ordered Hf$_{0.5}$Ti$_{1.5}$CSe [#156] by GGA-PBEsol → volume 13.7 Å³/atom
Rb2AgHoF6 [P4/mmm] by SevenNet-0 (machine-learned potential) → transverse speed of sound in a polycrystal 1.742 km/s, elastic Debye temperature 213.3 K
Co2NiCu2 [R-3m] by SevenNet-0 (machine-learned potential) → elastic constant C44 27.80 GPa, Poisson's ratio (Hill average) 0.394, longitudinal speed of sound in a polycrystal 5.495 km/s, transverse speed of sound in a polycrystal 2.297 km/s, elastic Debye temperature 345.0 K
Ti$_3$GaC$_2$ MAX phase by PET-OMAD-S (machine-learned potential) → lowest optical phonon at the zone centre (negative if imaginary) 75.43 cm⁻¹
Si$_2$Te$_3$ [#1] by r²SCAN → density of states within about 0.2 eV of the Fermi level 0.317 states/eV per atom
Al$_3$SbAs$_2$ [#164], 17% unlike-species pairs, P-3m1 ordering by TM → calculated band gap 0.00 eV
Ni$_2$Cu$_2$Al$_3$ [#107] by r²SCAN → volume 12.1 Å³/atom
TaMoRuIr$_5$ [#25] by DFT-LDA → density of states within about 0.2 eV of the Fermi level 0.521 states/eV per atom